Task: estimate the r2SCAN+rVV10//rev-vdW-DF2 result for CHC(C)NH(a) → CHC(C)N(a) + H(a) on CoSi$_2$(110)-Co/Si (remark: not checked against measurements).
Answer: surface reaction energy ΔE, each adsorbate in its own cell 0.00 eV

Task: estimate the r2SCAN+rVV10//rev-vdW-DF2 result for the reaction hfac* + HI* → Hhfac* + I* on Cu(111) (Hhfac: hexafluoroacetylacetone (enol), hfac: hexafluoroacetylacetonate) (remark: not checked against measurements).
Answer: surface reaction energy ΔE, each adsorbate in its own cell -1.39 eV